When Sb₂Se₃ (C2/m) is calculated with HSE06 (remark: doubtful: the step to a band edge, which was taken from another method's bands, may not hold here), the calculated band gap is 0.53 eV. Experiment gives Sb2Se3 (orthorhombic, Pnma) a band gap of 1.2 eV. When GeSiO4 (Cmmm) (-0.75% biaxial strain in the (001) plane) is calculated with PET-OMat-S (machine-learned potential), the lowest optical phonon at the zone centre (negative if imaginary) is 155.0 cm⁻¹. We ran PBEsol on SnSi3 (Fmm2) (+3% uniaxial strain along [001]) and found that its calculated band gap is 0.00 eV. We ran PBEsol on Cr₂CN (P6̄m2) and found that its calculated band gap is 0.00 eV. When MoGeSi (Cmcm) (-1% biaxial strain parallel to (010)) is calculated with r²SCAN+rVV10, the calculated band gap is 0.00 eV. When yttrium aluminum oxide (YAlO₃) (Imma) (-1.5% uniaxial strain parallel to [100]) is calculated with r2SCAN, the energy relative to the unstrained cell is 2.788 meV/atom and the uniaxial stress, positive in tension is -5.641 GPa. When ordered InSe₀.₅S₀.₅ (P6̄m2) (-1.6% biaxial strain parallel to (0001)) is calculated with PBE+D3, the mean electron effective mass is 0.12 m_e. When B₈N₇P (Pm) is calculated with PBEsol, the shortest distance from P to its first shell of neighbours is 1.768 Å and the longest distance from P to its first shell of neighbours is 1.844 Å. When CaMgF4 (P4/mmm) is calculated with PET-MAD-S 1.6 (machine-learned potential), the volume is 11.7 Å³/atom. We ran HSE06@PBE on LuSi₂NbO₈ (I4̄m2) and found that its calculated smallest direct gap is 5.165 eV. We ran HSE06 on ordered InP₀.₅As₀.₅ (P3m1) and found that its calculated band gap is 0.61 eV. When ordered InP₀.₇₅As₀.₂₅ (R3m) (+1% biaxial strain parallel to (0001)) is calculated with GFN1-xTB (tight binding), the energy relative to the unstrained cell is 1.804 meV/atom and the mean in-plane stress, positive in tension is 1.074 GPa. We ran LDA on tin silicide (SnSi₁₁) (P3m1) (remark: doubtful: it includes the strain energy of another functional's geometry) and found that its formation energy is 0.07 eV/atom. When potassium silver chromium fluoride (K₂AgCrF₆) (Fm3̄m) is calculated with PBE, the formation energy is -2.45 eV/atom. We ran PET-MAD-S 1.6 (machine-learned potential) on ordered Ga₀.₅In₀.₅P₀.₅Sb₀.₅ (R3m) (+0.8% uniaxial strain parallel to [0001]) (remark: without LO-TO splitting) and found that its highest zone-center phonon frequency is 326 cm-1. We ran PBE on yttrium tantalum oxide (YTaO₄) (Cmmm) and found that its hole mass (harmonic mean over directions) is 2.372 m_e.